Simulation summary

With B3LYP-D4/C-PCM, we obtain for the first transition state in the aqueous cleavage of the Si-H bond of Si(SiH3)3-H (a cluster model of silicon) by HF (4 further explicit waters, etchant at 1 mol/L, associative path; at this point: Si-F forms and 2 H transfers) (remark: the vibrations don't confirm a saddle) an interatomic distance r(Si-H) for the bond to the departing group of 1.491 Å, a Si···F distance for the bond being formed of 1.988 Å and a bond angle between the attacking and departing groups of 84 degrees.